Computed values

tetragonal Al5CoPd4 [P4/mmm] was studied in r²SCAN, where its net magnetic moment μ equals 0.09 μB per atom.

orthorhombic As2Ni5Y [Immm] was studied in r²SCAN, where its net magnetic moment μ equals 0.19 μB per atom.